Calculated properties

PET-MAD-S 1.6 (machine-learned potential) gives trigonal GaAl₂NP₂ [P3m1] a ΔHf of -0.6 eV atom⁻¹.
rev-vdW-DF2 predicts that SnPb3S4 [Pm] has a ΔHf of -0.6 eV atom⁻¹.
LDA gives tetragonal GaBP₂ [P4̄m2] a ΔHf of -0.2 eV atom⁻¹.
PBE gives orthorhombic ordered PtGe₀.₅Si₀.₅ [Pmm2] a ΔHf of -0.4 eV atom⁻¹.
r²SCAN+rVV10 gives orthorhombic WRe₃O₁₂ [Pmm2] (remark: doubtful: it includes the strain energy of another functional's geometry) a ΔHf of -1.7 eV atom⁻¹.
r²SCAN+rVV10 predicts that tetragonal PbAl₂HfO₆ [P4/mmm] has a ΔHf of -2.8 eV atom⁻¹.
PET-OMAD-S (machine-learned potential) predicts that rhombohedral WTi₃ [R3̄m] has a ΔHf of 0.1 eV atom⁻¹.
PBE predicts that trigonal LiZnAlF₆ [P312] has a ΔHf of -3.0 eV atom⁻¹.
r2SCAN predicts that trigonal ordered WS₁.₅Se₀.₅ [P3m1] (remark: doubtful: it includes the strain energy of another functional's geometry) has a ΔHf of -0.8 eV atom⁻¹.
PBE predicts that monoclinic ReMoN₂O₂ [Pc] has a ΔHf of -0.8 eV atom⁻¹.
PBE+U gives rhombohedral Cr₈AgO₁₃ [R3̄] a ΔHf of -2.1 eV atom⁻¹.
SevenNet-l3i5 (machine-learned potential) gives orthorhombic PbTiO₂S [Amm2] a ΔHf of -1.8 eV atom⁻¹.